Computed values

hydroxylated m-ZrO2(-111) slab with 4.5 bridge-bonded OH per nm² of surface, surface Zr atom (bonded to 6 O, and to N of the adsorbate; 1.5 Å below the adsorbate-free surface's top heavy atom) beside intact adsorbed trisilylamine, at a coverage of 0.75/nm²
functional: HSE06 ΔSCF on r2SCAN+rVV10 geometries
remark: its lab check passed, but had no case like this; its calibration, in a metal, may not carry over; less sure for a transition metal in a compound
BE(Zr 3d5/2) relative to E_vac of the surface prior to adsorption (single-line experimental calibration): 186.11 eV